CrP5O15 [Pc, monoclinic] was studied in r2SCAN+U+rVV10, where its volume equals 13.3 Å³ per atom.
Within r2SCAN+rVV10, Na2CeSbTe4 [P2/m] is found to have a volume of 32.4 Å³ per atom.
HfPt9In2 [P4/mmm, tetragonal] was studied in r2SCAN meta-GGA, where its volume equals 16.1 Å³ per atom.
Within r2SCAN meta-GGA, Zr2IrIn [P4/mmm, tetragonal] is found to have a volume of 19.9 Å³ per atom.